DFT results

InAl2As2Sb (space group I-4m2) was studied in r²SCAN, where its hole eff. mass (directional harmonic avg.) equals 0.180 m₀.
cubic perovskite KTaO3 was studied in GGA-PBE (remark: doubtful), where its hole eff. mass (directional harmonic avg.) equals 1.450 m₀.
In the lab, unstrained ZnS (zincblende, F-43m) shows a hole mass of 0.59 m_e (300 K). Within TASK, zinc-blende ZnS (+3% strain along [001], no Poisson relaxation) is found to have a hole eff. mass (directional harmonic avg.) of 0.466 m₀.
cubic HgF2 was studied in r²SCAN, where its hole eff. mass (directional harmonic avg.) equals 2.573 m₀.
β-Li3N was studied in PBE+D3(BJ), where its hole eff. mass (directional harmonic avg.) equals 1.148 m₀.
Within LDA, BN (space group P-6m2) (-4.5% biaxial strain in the (0001) plane, other dimensions held) (remark: doubtful) is found to have a hole eff. mass (directional harmonic avg.) of 0.819 m₀.
ordered Sn0.25Si0.75 (space group P-4m2) ((001) plane strained biaxially by +1.5%) was studied in GGA-PBEsol (remark: doubtful: the gap is so narrow that the bands may be inverted), where its hole eff. mass (directional harmonic avg.) equals 0.158 m₀.
Within GLLB-SC, cristobalite-type BPO4 (space group I-4) ((100) plane strained biaxially by +2%) is found to have a hole eff. mass (directional harmonic avg.) of 3.689 m₀.
Within GGA-PBEsol, SiS2 (space group P41212) is found to have a hole eff. mass (directional harmonic avg.) of 0.664 m₀, a shear modulus (VRH average) of 20.99 GPa, a Hill-averaged Young's modulus of 49.76 GPa, a C11 of 64.37 GPa and a C12 of 6.59 GPa.
cubic perovskite CsHgF3 (space group Pm-3m) was studied in LDA+SOC (remark: doubtful), where its hole eff. mass (directional harmonic avg.) equals 0.830 m₀.
B2NP (space group P3m1) was studied in GFN1-xTB (tight binding), where its hole eff. mass (directional harmonic avg.) equals 0.366 m₀, its shear modulus (VRH average) equals 174.3 GPa, its Hill-averaged Young's modulus equals 412.7 GPa, its C11 equals 435.2 GPa and its C12 equals 85.20 GPa.
Experiment gives unstrained GaP (F-43m) a hole mass of 0.6 m_e (weighted average). zinc-blende GaP ((001) plane strained biaxially by -0.8%) was studied in AM05, where its hole eff. mass (directional harmonic avg.) equals 0.214 m₀, its elastic strain energy equals 1.288 meV/atom and its half-trace of the in-plane stress tensor (compression negative) equals -1.173 GPa.
Within GGA-PBEsol, Ga2AlP3 (space group I-4m2) is found to have a hole eff. mass (directional harmonic avg.) of 0.252 m₀.
ordered Cd0.5Zn0.5S (space group P-4m2) was studied in MS2, where its hole eff. mass (directional harmonic avg.) equals 0.368 m₀.
Within GGA-PBEsol, Li3As (space group P63/mmc) is found to have a hole eff. mass (directional harmonic avg.) of 0.488 m₀, a shear modulus (VRH average) of 31.38 GPa, a Hill-averaged Young's modulus of 73.06 GPa, a C11 of 91.27 GPa and a C12 of 19.45 GPa.
ordered MgTe0.25Se0.75 (space group Cm) was studied in GGA-PBEsol (remark: doubtful), where its hole eff. mass (directional harmonic avg.) equals 0.559 m₀.
BaCuSF (space group P4/nmm) was studied in GGA-PBEsol, where its hole eff. mass (directional harmonic avg.) equals 0.874 m₀, its shear modulus (VRH average) equals 32.49 GPa, its Hill-averaged Young's modulus equals 84.45 GPa, its C11 equals 121.6 GPa and its C12 equals 36.29 GPa.
Experiment gives unstrained ZnSe (F-43m) a hole mass of 0.6 m_e (density-of-states). Within AM05, zinc-blende ZnSe (space group F-43m) (+1.5% biaxial strain in the (001) plane) is found to have a hole eff. mass (directional harmonic avg.) of 0.226 m₀, an elastic strain energy of 2.187 meV/atom and a half-trace of the in-plane stress tensor (compression negative) of 0.981 GPa.
BeZnS2 (space group P3m1) (-2% uniaxial strain along [0001]) was studied in GGA-PBEsol, where its hole eff. mass (directional harmonic avg.) equals 0.573 m₀, its shear modulus (VRH average) equals 43.79 GPa, its Hill-averaged Young's modulus equals 113.1 GPa, its C11 equals 143.5 GPa and its C12 equals 60.75 GPa.
AgNCO (space group R3m) (cell parameters taken from NaNCO) was studied in TASK, where its hole eff. mass (directional harmonic avg.) equals 1.134 m₀.
Within rev-vdW-DF2, NaCl-type CaTe (under an applied pressure of 0.5 GPa) is found to have a hole eff. mass (directional harmonic avg.) of 0.314 m₀.
Within LAK, hexagonal La2O2S is found to have a hole eff. mass (directional harmonic avg.) of 1.725 m₀.
ordered LiMg0.25Zn0.75As (space group P-43m) was studied in GGA-PBEsol, where its hole eff. mass (directional harmonic avg.) equals 0.151 m₀, its shear modulus (VRH average) equals 41.55 GPa, its Hill-averaged Young's modulus equals 100.3 GPa, its highest Γ-point phonon frequency of the simulation cell equals 393.7 cm-1, its energy of mixing ΔE_mix (reference states: LiZnAs and LiMgAs, both in space group F-43m) equals 13.08 meV/atom and its Poisson's ratio ν_H in the Hill approximation equals 0.207.
rock-salt SrO ((001) plane strained biaxially by +2.25%) was studied in GGA-PBEsol, where its hole eff. mass (directional harmonic avg.) equals 0.829 m₀, its elastic strain energy equals 9.801 meV/atom and its half-trace of the in-plane stress tensor (compression negative) equals 3.988 GPa.